First-principles data

| Crystal | Case | Functional | Remark | Isotropic component of the ¹⁷O hyperfine tensor [MHz] | Smallest-magnitude ¹⁷O A-tensor principal component [MHz] | ¹⁷O hyperfine principal value (intermediate in magnitude) [MHz] | Principal value of A(¹⁷O) with the largest magnitude [MHz] |
|---|---|---|---|---|---|---|---|
| amorphous InGaZnO4 (cooled at 3 K/ps) | O atom (neighbours Ga at 1.81 Å (which has 4 O), Zn at 1.98 Å (4 O), In at 2.10 Å (5 O); 3.25 Å from the defect) at an O vacancy (charge +1; the missing O was bonded to 2 In and 1 Ga; nearest metals Ga at 1.7 Å, In at 1.9 Å, In at 2.4 Å, Zn at 3.2 Å and Zn at 3.3 Å) | HSE06 on r²SCAN geometries | not checked against measurements; a learned potential made the glass; this form is never the stable one in HSE06 | -42.1 | -30.1 | -30.3 | -66.0 |